DFT results

InGaZnO4 quenched into the amorphous state at 270 K ps⁻¹, Ga atom (bonded to 4 O; 3.48 Å from the defect) at an O vacancy holding one H (charge -1; as H on metal; the missing O was bonded to 2 In and 2 Zn; nearest metals Zn at 1.8 Å, In at 2.1 Å, Zn at 2.1 Å, In at 2.4 Å and Ga at 3.3 Å) / HSE06 on r²SCAN geometries (remark: such values missed their lab check; a learned potential made the glass; it may ionize in a larger cell; metals trap two of the electrons, and in HSE06 such forms are almost never as stable as charge +1; the sign means little, as η is near 1) / NQCC C_Q for Ga-71 -12.2 MHz